With r²SCAN, calibrated, we obtain for rhombohedral MnFe$_5$Si$_4$ [#166] (element: Fe) an isomer shift of ⁵⁷Fe of 0.17 mm/s.